Calculated properties

## ZnB2CrO6 in R-3, neutral O interstitial, 40-atom cell, from the pure elements
PBEsol results
formation energy: 2.71 eV

## CaMn4Al8 in I4/mmm, #139, neutral V_Mn center, 26-atom supercell, elemental reference states
PBEsol results
remark: doubtful
formation energy: 1.69 eV

## ordered PbS0.125Se0.875 in Pmmm, #47, neutral S_i center, 32-atom supercell, elemental reference states
PBEsol results
formation energy: 1.37 eV

## Sr4HfO6 in R-3c, neutral Hf vacancy, 44-atom cell, from the pure elements
HSE06 results
remark: doubtful: it includes the strain energy of another functional's geometry
formation energy: 15.76 eV